DFT results

* amorphous Ga-Zn oxide (Ga:Zn = 2:1), Ga atom (bonded to 4 O at 1.79 to 1.88 Å) (the higher in coupling of 2 such), defect-free, quenched sample 4: LAK on r2SCAN geometries (remark: such values missed their lab check; a learned potential made the glass) ⁷¹Ga C_Q -15.1 MHz